Simulation summary

Crystal & Space group & System & Functional & Remark & Result & experiment \\
\hline
SiSn & Fmmm & (001) surface, 5.5 Å film, hydrogen-capped & hybrid DFT (HSE06) & - & computed band gap 1.42 eV & - \\
AuAl & Pnma & - & hybrid DFT (HSE06) & doubtful: it includes the strain energy of another functional's geometry & energy of formation -0.41 eV/atom & AuAl (phase not stated): formation enthalpy -18.5 kcal/mol (298 K) \\